First-principles data

- GaAl₂BP₄ [P3m1]: SevenNet-0 (machine-learned potential) formation energy per atom -0.36 eV per atom
- TiReTe₄ [P6̄m2]: rev-vdW-DF2 formation energy per atom -0.21 eV per atom
- Zr₃TiN₄ [Pm3̄m]: PET-OMat-S (machine-learned potential) formation energy per atom -1.76 eV per atom
- WNbS₃Se [P3m1]: PBE+D3(BJ) formation energy per atom -0.96 eV per atom
- TiVGe₂Si₂ [C2]: DFT-r2SCAN (remark: doubtful: it includes the strain energy of another functional's geometry) formation energy per atom -0.32 eV per atom
- TaSbO5 [I4mm]: rSCAN (remark: doubtful: it includes the strain energy of another functional's geometry) formation energy per atom -2.11 eV per atom
- AuBiS₂ [P3m1]: DFT-PBEsol formation energy per atom 0.03 eV per atom
- CoRuSi₄ [P4/mmm]: SevenNet-0 (machine-learned potential) formation energy per atom -0.43 eV per atom